## Ni$_3$VHf$_2$ [R$\bar{3}$m]
r2SCAN results
ΔH$_f$: -0.3 eV/atom

## ordered Sr$_{0.5}$Ca$_{0.5}$LaAgSe$_3$ [Pm]
PBEsol results
ΔH$_f$: -1.5 eV/atom

## Mg$_5$Na [P6/mmm]
BLYP results
ΔH$_f$: 0.0 eV/atom

## Fe4Ni2GaGe [P-4m2]
r2SCAN results
ΔH$_f$: -0.2 eV/atom

## In$_3$BNAs$_3$ [R3m]
SOGGA results
remark: doubtful: it includes the strain energy of another functional's geometry
ΔH$_f$: 0.6 eV/atom

## Cu$_3$Co$_2$Rh$_2$Ir [Fmmm]
PBEsol results
ΔH$_f$: 0.2 eV/atom

## HfAgScSe$_4$ [Imma]
PBEsol results
ΔH$_f$: -1.2 eV/atom

## Al$_4$Ga$_2$As$_5$P [P3m1]
HSE06 results
ΔH$_f$: -0.6 eV/atom

## AuNa$_5$As$_2$ [R$\bar{3}$m]
r2SCAN results
ΔH$_f$: -0.6 eV/atom

## Ni$_3$Pd$_3$FeMn [C2/m]
r2SCAN results
ΔH$_f$: -0.2 eV/atom

## La2Sn2Ge [Cmcm]
BLYP results
remark: doubtful: it includes the strain energy of another functional's geometry
ΔH$_f$: -0.5 eV/atom

## MnRhNiIn [Pmmm]
r2SCAN results
ΔH$_f$: -0.3 eV/atom

## VSi$_4$C$_5$ [R3m]
PBEsol results
ΔH$_f$: -0.1 eV/atom

## KFr$_2$I$_3$ [P$\bar{3}$m1], P3m1 atomic arrangement with 33% mixed pairs
MS2 results
remark: doubtful: it includes the strain energy of another functional's geometry
ΔH$_f$: -1.7 eV/atom

## CrTiP$_8$ [C2]
r2SCAN results
remark: doubtful
ΔH$_f$: -0.4 eV/atom

## ordered Mg$_{0.25}$Cd$_{0.25}$Zn$_{0.5}$Te$_{0.25}$Se$_{0.75}$ [Pm]
r2SCAN results
ΔH$_f$: -0.8 eV/atom